r2SCAN+rVV10 gives BaGeI4 [P2/c] a net magnetic moment μ of 0.00 μB per atom.

r²SCAN gives rhombohedral BeCa$_2$SSi [R$\bar{3}$m, no. 166] a net magnetic moment μ of 0.00 μB per atom.

rev-vdW-DF2 predicts that monoclinic I$_4$NaSb [C2/m, no. 12] has a net magnetic moment μ of 0.00 μB per atom.

r²SCAN gives orthorhombic LaNi$_2$H$_5$ (lanthanum nickel hydride) [Cmm2, no. 35] a net magnetic moment μ of 0.00 μB per atom.

GGA-PBE predicts that orthorhombic Nb-Ru compound Nb$_3$Ru$_5$ [Cmmm, no. 65] has a net magnetic moment μ of 0.00 μB per atom.

r2SCAN+rVV10 predicts that KCu4S3 [P4/mmm] has a net magnetic moment μ of 0.00 μB per atom.

GGA-PBEsol predicts that SrPoF6 [R-3] has a net magnetic moment μ of 0.00 μB per atom.

r2SCAN+rVV10 predicts that Ba2GaSbS5 [Pnma] has a net magnetic moment μ of 0.00 μB per atom.

r²SCAN gives cubic Ta-W-Re compound Ta$_2$WRe [Fm$\bar{3}$m, no. 225] a net magnetic moment μ of 0.00 μB per atom.

r²SCAN gives TlVTeO5 [P1] a net magnetic moment μ of 0.00 μB per atom.

r²SCAN predicts that orthorhombic YRhC$_2$ (yttrium rhodium carbide) [Amm2, no. 38] has a net magnetic moment μ of 0.00 μB per atom.

r²SCAN predicts that Ba3SnO3Te [P63mc] has a net magnetic moment μ of 0.00 μB per atom.